First-principles data

formula, space group, theory, result, expt.
wurtzite GaSb, P63mc, AM05, "C44 25.34 GPa; isotropic Poisson ratio (VRH) 0.243; hardness (Vickers, empirical estimate) 4.662 GPa; aggregate compressional wave velocity VP 4.090 km s⁻¹; isotropic aggregate VS 2.384 km s⁻¹; Debye temperature (elastic) 255.5 K", "GaSb (F-43m): longitudinal speed of sound = 4.3 km/s, transverse speed of sound = 2.52 km/s, Debye temperature = 265 K; GaSb (sphalerite, F-43m): Poisson's ratio = 0.3; GaSb (zincblende, F-43m): hardness = 450 kgf/mm²"
ordered Ga₀.₅Al₀.₅Sb, #160, PET-MAD-S 1.6 (machine-learned potential), C44 23.97 GPa, -
PbGeCSi, #160, SevenNet-l3i5 (machine-learned potential), C44 0.68 GPa, -
ScLaO₃, #155, SevenNet-l3i5 (machine-learned potential), C44 46.69 GPa; isotropic Poisson ratio (VRH) 0.329; aggregate compressional wave velocity VP 6.094 km s⁻¹; isotropic aggregate VS 3.078 km s⁻¹; Debye temperature (elastic) 419.9 K, -